Computed values

r2SCAN predicts that the (10-10) surface plane of rhombohedral Mg3In2S6 (R3, No. 146) has a surface energy per unit area of 0.58 J m-2.

r2SCAN+rVV10 gives rhombohedral HgZn4Se5 (R3m, No. 160) a volume per atom of 23.6 Å³ per atom.

HSE06+D3 gives trigonal Pb2Bi2Se5 (P-3m1, No. 164) an E_f of -0.50 eV per atom.

r2SCAN predicts that tetragonal Zr4CuAs (I422, No. 97) has a minimum over directions of the r2SCAN phonon-limited resistivity ρ at 300 K of 41.82 μΩ cm, a maximum-to-minimum directional resistivity ratio from the r²SCAN functional of 2.98, a r2SCAN electron-phonon resistivity at 77 K in the Ziman approximation of 12.73 μΩ cm, a temperature coefficient of the phonon-limited resistivity at 300 K in r2SCAN of 0.356 % per K, a Drude relaxation time at 300 K (r2SCAN) of 7.4 fs and an intraband plasma energy at the r2SCAN level of 2.96 eV.